Within HSE06 hybrid DFT, the (110) surface of Ti2TaGe (P4/mmm) (9.4 Å film) (remark: doubtful: it includes the strain energy of another functional's geometry) is found to have a surface energy of 2.0 J/m2. The (110) surface of Pt5Ni4 (I4/mmm, #139) (slab thickness = 11.3 Å) was studied in DFT (PBEsol), where its surface energy equals 2.2 J/m2. The (100) surface of PbFCl-type NdSeF (slab thickness = 8.0 Å) was studied in DFT (PBEsol), where its surface energy equals 0.8 J/m2. The (10-10) surface of delafossite CuGaO2 (R-3m) (6.9 Å film) was studied in HSE06 hybrid DFT (remark: doubtful: it includes the strain energy of another functional's geometry), where its surface energy equals 2.2 J/m2.